When TlCrSeO₆ (P312, No. 149) is calculated with r2SCAN, the resistivity times mean free path along worst axis is 946 ×10⁻¹⁶ Ω m². When CaLaMg₂Sn₂ (P-3m1, No. 164) is calculated with r2SCAN, the resistivity times mean free path along worst axis is 102 ×10⁻¹⁶ Ω m². We ran r2SCAN on ZnSn (P6₃/mmc, No. 194) and found that its resistivity times mean free path along worst axis is 9.39 ×10⁻¹⁶ Ω m². When Lu₂CTe (P6₃/mmc, No. 194) is calculated with r2SCAN, the resistivity times mean free path along worst axis is 119 ×10⁻¹⁶ Ω m².